DFT results

Crystal	Symmetry	Case	Theory	Calculated E_gap [eV]	lab value
monoclinic HgPdTl2Cl6	C2/m	+4.5% shear strain between [001] and [010]	HSE06	2.83	-
tetragonal lead(II) titanate	-	+3% biaxial strain in the (100) plane	HISS	3.76	-
tetragonal ZnBeGe2As4	I-4	+4.5% shear strain between [100] and [001]	HSE06	1.03	-
tetragonal AlNiCo2	P4/mmm	-2% uniaxial strain along [110]	HSE06	0.00	-
orthorhombic Zn2Mg3Au	Amm2	-	HSE06	0.00	-
trigonal sodium hexafluorohafnate(IV) (Na2HfF6)	P-31m	-	SCAN	8.28	-
tetragonal AlGa2In2As5	I-4m2	-	MS1	0.53	-
monoclinic Hg4At3Br5	Cm	-	HISS	2.57	-
Cs3K3TeS2Se3	R3	-	PBEsol	0.87	-
tetragonal NiPdGe	P4/nmm	+1.5% uniaxial strain along [110], other dimensions held	r2SCAN	0.00	-
chalcostibite copper antimony disulphide	-	-1% biaxial strain in the (001) plane	GLLB-SC	1.88	CuSbS2 (Pnma): band gap 1.5 eV (direct, p-type)
tetragonal Ru4WSc3	P4/mmm	-	HSE06	0.00	-
orthorhombic CuIrHf	Cmcm	-1.6% biaxial strain in the (010) plane	HSE12+SOC	0.00	-
monoclinic ZnMgCdSSe2	Cc	-1.5% uniaxial strain along [010]	r2SCAN-L	1.95	-
ZrAu2Al	Immm	-	HSE03	0.00	-
YCdSi	P-62m	-	HSE06	0.00	-
tetragonal CuIrY2C	P4/mmm	-	HSE06	0.00	-
trigonal Sc3C2	P-3m1	-	HSE06	0.00	-
monoclinic Zn4BeSe2Te3	Cm	at 1 GPa	HSE06	2.16	-
HfAuCu4	F-43m	at 8 GPa	HSE06	0.00	-
Sn4AsI5	C2/m	-	GW (G0W0@HSE06)	0.85	-
monoclinic In3Tl2Br3I2	C2/m	-	HSE06	1.81	-
Ba2Bi2O2Se3	C2/m	-	DD-r2SCANH	2.19	-
In3GaAsP3	R3m	-	HISS	1.30	-